Cr1 Fe1 Ir2 (Pmmm, No. 47) (+2% biaxial strain parallel to (001)) was studied in DFT-PBEsol (remark: doubtful), where its total magnetic moment per atom equals 0.51 μB per atom.
Within HSE06+D3(BJ), Se3 Te1 Ti1 V1 (Pm, No. 6) is found to have a total magnetic moment per atom of 0.26 μB per atom.
O3 Pb1 Ru1 (P6<sub>3</sub>/mmc, No. 194) (fixed BaRuO<sub>3</sub> cell) was studied in DFT (r2SCAN), where its total magnetic moment per atom equals 0.40 μB per atom.
Within PBE+U, EuAg2Cu9 (P63/mmc) is found to have a total magnetic moment per atom of 0.59 μB per atom.
Within PBEsol+SOC, Mn3 Pd1 Sn4 Y2 (P-4m2, No. 115) is found to have a total magnetic moment per atom of 1.09 μB per atom.
Ca2CoNi3 (C2/m) (+1.2% uniaxial strain along [010]) was studied in DFT-PBEsol, where its total magnetic moment per atom equals 0.00 μB per atom.
Within DFT-PBEsol, Ta3Mn8Mg (P3m1) is found to have a total magnetic moment per atom of 0.07 μB per atom.
Within r2SCANh, GdAuOSe (P4/nmm) is found to have a total magnetic moment per atom of 1.75 μB per atom.